According to HSE06, the B_Al-C_N associate in Al1 N1 (remark: B_Al–C_N(+5) has rearranged away from the named sites; B_Al–C_N(+5) may not be converged; shallow levels aren't counted) has a highest stable charge of 5 e.
At the HSE06 level, interstitial As in TiAs2O7 [C2/c] shows a transition level above valence band (+5/+3) of 1.45 eV, a transition level below conduction band (+5/+3) of 3.13 eV, a transition level above valence band (+3/+1) of 3.02 eV and a transition level below conduction band (+3/+1) of 1.56 eV.
According to r2SCAN, the (001) surface of La2Y3Si4 [P21/c] (ending in half a plane of Y over La) has a work function of 3.01 eV.
At the r2SCAN level, the tetragonal F6 Mg1 Zn2(001) surface [P42/mnm] (ZnF2 termination above MgF2) shows an empty surface states below conduction bottom of 0.26 eV and a tensile surface stress averaged over directions of 0.7 N/m.
At the RPA+ on HSE06's orbitals level, interstitial Cu (Cu_i) diffusion in rhombohedral LaAlO3 (q = +2, unpaired electrons: 1) (remark: this method missed its lab check) shows a migration barrier (in all three dimensions) of 2.19 eV.
According to r2SCAN, Ga on Si's site next to Si on C's site in 4H-SiC [P63mc] (remark: Ga_Si–Si_C(+1) can rearrange into a lower defect; Ga_Si–Si_C can rearrange into a lower defect) has a binding energy (positive if they attract) (Ga_Si(0) + Si_C(+1) → Ga_Si–Si_C(+1)) of 1.01 eV.
According to r2SCAN, the (013) surface of TiAsTe [Immm] (ending in Te over Ti, As and Te) has a work function of 5.16 eV.
According to r2SCAN, the dilute limit of Ge doping in tetragonal N5 Ta4 [I4/m] (remark: it replaces Ta) has a heat of solution at saturation of 3.10 eV and a change of volume of -0.5 Å³ per solute atom.
At the r2SCAN+rVV10 level, the tetragonal Cd1 Hg2 Mg1 S4(102) surface [I-42m] (Cd1 Hg2 Mg1 S4 termination above Cd1 Hg2 Mg1 S4, from the bulk band edges) shows an electron affinity of 5.01 eV.
According to r2SCAN, a dilute As solute in Pd16S7 [I-43m] (remark: it replaces S; with a chemical potential of -0.89 eV for the replaced atom) has a heat of solution from its element of -0.64 eV.
At the r2SCAN+rVV10 with HSE06 band edges level, F on Se's site in Cd2TeSe [P-4m2] (in the growth that favours it most) shows a formation energy with Fermi level in mid gap of 0.88 eV.
According to r2SCAN, the Ca_Zr-F_i associate in baddeleyite (ZrO2) (remark: Ca_Zr–F_i can rearrange into a lower defect) has a metastable transition level above valence band (-2/-3) of 1.16 eV.
At the r2SCAN+rVV10 level, La and Se on each other's sites in rock-salt LaSe [Fm-3m] (charge: 0) (remark: ends as another defect, in which an exchanged atom lies far from the site that it was given) shows an energy to exchange two nearby atoms of 9.42 eV.
At the HSE06 level, the O_F-Y_Ca associate in fluorite CaF2 (remark: the host may rearrange around O_F–Y_Ca(-2); the host may rearrange around Y_Ca(-1)) shows a binding energy (positive if they attract) (Fermi level at the conduction band's bottom) of 0.03 eV.
According to r2SCAN, neutral v_Ge in tetragonal Ge1 Hf3 O8 [I-42m] (Ge-rich) has a formation energy of 9.53 eV.
According to r2SCAN, the hexagonal Ag1 In3 Rh2 Y3(10-10) surface [P-62m] (YAgIn termination above In and, on the other side, In termination above Rh) has a mean surface energy of 1.20 J/m² and a mean tensile surface stress averaged over directions of 0.9 N/m.
At the r2SCAN level, the orthorhombic Cu2 F5 Ni1(010) surface [Cmcm] (2 F termination above 2 Cu) shows a moment within spheres of topmost atoms (Cu) of 0.41 μB and a moment within spheres of topmost atoms (Ni) of 1.68 μB.
According to r2SCAN, the orthorhombic Al6 O11 Sr2(010) surface [Pnnm] (SrO2 termination above Sr, from the bulk band edges) has an electron affinity of -0.18 eV.
At the r2SCAN with HSE06 band edges level, Sn_In in triclinic Cu1 In1 S5 Zn3 [P1] (site 1a at 1.0 0.6 0.2, in the growth that favours it most) shows a formation energy with Fermi level at valence band top (charge +1) of -0.53 eV, a formation energy with Fermi level at valence band top (charge 0) of 0.91 eV and a formation energy with Fermi level at valence band top (charge -1) of 2.43 eV.
According to r2SCAN, the tetragonal Pd5 Se1 Zn1(101) surface [P4/mmm] (Pd termination above Pd and Pd and, on the other side, Pd termination above Pd and ZnSe) has a mean surface energy of 1.27 J/m² and a mean tensile surface stress averaged over directions of 1.0 N/m.
According to RPA+ on HSE06's orbitals, Mn migration by the interstitial mechanism in ZnS (zinc-blende, charge +2, unpaired electrons: 5) (remark: this method missed its lab check) has a migration barrier (in all three dimensions) of 0.87 eV.
At the RPA+ on r2SCAN's orbitals level, Cl migration by the interstitial mechanism in InP (zinc-blende, charge +1) (remark: not checked against measurements) shows a migration barrier (in all three dimensions) of 1.22 eV.
At the r2SCAN+rVV10 with HSE06 band edges level, O vacancy in C4H12CaO10 [P-1] (site 2i at 0.3 0.14 0.4, in equilibrium with the phases into which the crystal would decompose) shows a formation energy with Fermi level in mid gap of 1.53 eV.
According to r2SCAN, the rhombohedral Ca3 S8 Sc1 Y3(01-12) surface [R-3m] (S termination above Ca2Y2S2) has a work function of 2.24 eV.
At the r2SCAN with HSE06 band edges level, Ga_Zn in orthorhombic Ga1 N1 O2 Zn2 [Cmc21] (in equilibrium with the phases into which the crystal would decompose) shows a formation energy with Fermi level in mid gap of -0.84 eV.
At the r2SCAN with HSE06 band edges level, Mg_Y in monoclinic Lu1 O6 Y3 [C2] (site 4c at 0.0 0.28 0.25, in the growth that favours it most) shows a formation energy with Fermi level in mid gap of 0.61 eV.
According to r2SCAN, the dilute limit of Se doping in C54 TiGe2 [Fddd] (remark: it replaces Ge) has a heat of solution at saturation of 1.25 eV and a change of volume of 1.9 Å³ per solute atom.
According to r2SCAN+rVV10 with HSE06 band edges, v_Ca in orthorhombic Ag2 Ca1 Se4 Si1 [I222] (in the growth that favours it most) (remark: Its formation energy is below zero at every Fermi level, so either the crystal takes up this defect in bulk, or a competing phase that would limit it isn't listed) has a formation energy with Fermi level in mid gap of -1.67 eV.
According to r2SCAN+rVV10 with HSE06 band edges, v_Ga in rhombohedral ordered Ga0.8Al0.2Sb [R3m] (site 3a at 0 0 0, in the growth that favours it most) (remark: further charges may be stable) has a formation energy with Fermi level in mid gap of 1.57 eV.
According to DD-RSH-CAM, F on Te's site in wurtzite ZnTe [P63mc] has a transition level above valence band (+1/-1) of 1.52 eV and a transition level below conduction band (+1/-1) of 1.31 eV.
According to r2SCAN with HSE06 band edges, N_O in rhombohedral B6 O18 Sr7 Zr1 [R-3] (site 18f at 0.04 0.16 0.38, in the growth that favours it most) has a formation energy with Fermi level at valence band top (charge +1) of 1.88 eV, a formation energy with Fermi level at valence band top (charge 0) of 2.50 eV and a formation energy with Fermi level at valence band top (charge -1) of 4.76 eV.
At the HSE06 level, the orthorhombic Ag1 Al1 Se1 Te1(011) surface [I212121] (Se termination above Al, from the bulk band edges) shows an electron affinity of 4.08 eV.